Computed values

formula	symmetry	system	theory	remark	result
clean, distorted cubic TaN(100) surface	-	surface Ta atom (bonded to 5 N, and to C of the adsorbate; 0.5 Å below the adsorbate-free surface's top heavy atom) beside reacted acetylacetone (enol) (split into C5H7O (on Ta) and OH (on Ta)), adsorbed at a surface density of 0.65 × 10¹⁴ per cm²	RPBE ΔSCF on r2SCAN+rVV10 geometries	its lab check passed, but had no case like this; the thin slab distorts; the surface is metastable, as it has a lower form; the slab is probably too thin, so it may be 0.4 eV off; its calibration, in a metal, may not carry over; other products may be lower	core-level Ta 4f7/2 binding energy (from the Fermi level, calibrated to one measured line) 23.38 eV
surface reaction CH2* + O* ⟶ CH* + OH* on the Ir(211) slab	-	-	optB88-vdW//rev-vdW-DF2	the same calculation in rev-vdW-DF2 missed its lab check	activation barrier from the separately adsorbed reactants 1.72 eV
interstitial H near the interface of Al2O3 on As-terminated In0.5Ga0.5As(001)	-	As-terminated lower (001) surface of In0.5Ga0.5As adjoining Al2O3 (interface 2), 1.6 Å into In0.5Ga0.5As, attached to 1 As when the charge is +1 and 1 As when it is -1	TASK	one site in one model; not converged with the cell's size; the same calculation in HSE06 missed its lab check	transition level above valence band of In0.5Ga0.5As (+1/-1) 0.52 eV
charge-compensated Ca-doped tetragonal HfO2 (P42/nmc) with Ca on 3.12% of cation sites and vacancies on 1.56% of O sites	-	in-plane lattice fixed to the polar phase's (001) plane at -2% biaxial strain, most stable orientation of this phase, one Hf31CaO63 special quasirandom structure	r2SCAN+rVV10	not checked against measurements	shortest edge of the pseudocubic cell 4.921 Å; middle edge of the pseudocubic cell 5.101 Å; longest edge of the pseudocubic cell 5.131 Å
SiO2(101) (α-cristobalite, single SiOH: 4.9 nm⁻²)	-	O atom (in C2H6InO3; bonded to C, O and In) of the adsorbed product of the step O-InMe2* + O3 → O-InMe(OOOMe)* (earlier: InMe3 binds at O-H and loses Me as CH4), adsorbed at a surface density of 0.61 × 10¹⁴ per cm²	HSE06 ΔSCF on r2SCAN+rVV10 geometries	not checked against measurements; the product may have lower forms	core-level O 1s binding-energy shift (relative to O bonded to O in gaseous O3) -2.17 eV
MoCl4 adsorbate on Mo(110)	-	-	rev-vdW-DF2	this method missed its lab check on binding energies; some starts fell apart, so it may be short-lived	harmonic free energy of adsorption at 10 Pa (200 °C) -4.30 eV; harmonic free energy of adsorption at 10 Pa (300 °C) -4.01 eV; harmonic free energy of adsorption at 10 Pa (400 °C) -3.73 eV
α-PbO2-type TiO2 with 1 Sc for Ti and 1 Ta for Ti in 16 formula units	-	lowest arrangement found, stress-free	r2SCAN+rVV10	this method missed its lab check; these methods wrongly put other TiO2 phases below rutile; the α-PbO2-type cell's phonons weren't tested	energy relative to the rutile phase -29.5 meV per formula unit
hydroxylated α-Al2O3(0001), with 15.3 bridging OH per nm²	-	band of the antisymmetric Si-C stretch of CH3 bonded to Si (mixed with the rock of CH3 bonded to Si; 2 modes per cell) at the reacting site after the step O-H* + SiMe3(NMe2) → O-SiMe3* + HNMe2, 1.4 nm² cell	r2SCAN+rVV10	such values missed their lab check in r2SCAN+rVV10; the product may have lower forms	harmonic wavenumber of the band's lowest mode 655 cm-1; harmonic wavenumber of the band's highest mode 670 cm-1
zinc-blende AlP	F-43m	O on P's site, charge +1, O relaxed off the site, no free-carrier scattering, 1e20 defects/cm³	HSE06 (partly with r2SCAN force constants) + T-matrix and Boltzmann transport	the same calculation in r2SCAN missed its lab check on dopants that give free carriers; the defect's scattering is probably a little low	mean phonon-defect scattering rate from the force-constant change alone (1 THz) 0.16 ns⁻¹; mean phonon-defect scattering rate from the force-constant change alone (1.5 THz) 1.0 ns⁻¹; mean phonon-defect scattering rate from the force-constant change alone (2 THz) 4.7 ns⁻¹; mean phonon-defect scattering rate from the force-constant change alone (3 THz) 68 ns⁻¹; mean phonon-defect scattering rate from the force-constant change alone (4 THz) 82 ns⁻¹; mean phonon-defect scattering rate from the force-constant change alone (6 THz) 120 ns⁻¹
CH3C(CH)N adsorbed on Si-terminated CoSi2(111)	-	-	rev-vdW-DF2	this method missed its lab check	formation energy (against CH4(g), NH3(g) and H2(g)) 2.74 eV
gaseous SiMe2(NMe2)	-	name: (dimethylamido)dimethylsilicon	ωB97M-V//ωB97X-D3(BJ)	-	Si 3p share of the extra electron's orbital in the relaxed anion 60 %; Si 3s share of the extra electron's orbital in the relaxed anion 20 %; H 1s share of the extra electron's orbital in the relaxed anion 7 %; C 2p share of the extra electron's orbital in the relaxed anion 7 %; root-mean-square radius of the extra electron's orbital in the relaxed anion 1.9 Å
surface reaction Al(CH2CHCH2)(C2H5)_ads → Al(C2H5)_ads + CH2CHCH2_ads at the Al/Ir-terminated (110) surface of IrAl	-	-	optB88-vdW//rev-vdW-DF2	the same calculation in rev-vdW-DF2 missed its lab check	activation barrier from the adsorbed reactant 0.29 eV
P6₃mc phase of ZnO with 2.08% of its zinc atoms replaced by germanium (8.8×10²⁰ cm⁻³)	-	neutral dopants on a regular lattice, r2SCAN cell of the dopant-free crystal, SOC off	TASK on r2SCAN geometries	not checked against measurements	number of free electrons per dopant 2
Ru(0001), with a quarter layer of O in hcp hollows (2×2)	-	C atom (bonded to 3 H and N; one of 2 alike) of intact adsorbed SiH3(NMe2), coverage 0.99 per nm²	r2SCAN ΔSCF on r2SCAN+rVV10 geometries	its lab check passed, but had no case like this; at best metastable, as a reacted form is lower	core-level C 1s binding energy (from the Fermi level, calibrated to one measured line) 285.35 eV
amorphous In-Zn mixed oxide with a molar In-to-Zn ratio of 5:1	-	In atom (bonded to 6 O at 2.15 to 2.25 Å), pristine structure from quench run 1	r2SCAN with semicore states	such values missed their lab check, which had only other elements; a learned potential made the glass; the sign means little, as η is near 1	quadrupole coupling C_Q of ¹¹⁵In 98 MHz
(001)Si/Si3N4 structure	-	Si atom (bonded to 4 N at 1.67 to 1.76 Å; 2.2 Å from the defect's centre; 1.7 Å into the amorphous Si3N4 from the interface) at an N dangling bond (backed by two Si) with added F (charge 0; at the interface) in a stack	HSE06 ΔSCF	atoms' shifts narrowly missed their lab check; one small model of the interface; the frozen core made Si's shifts 12% too large in test molecules; includes this model's interface dipole	core-level Si 2p binding-energy shift (relative to the mean line inside the Si without the defect) 2.86 eV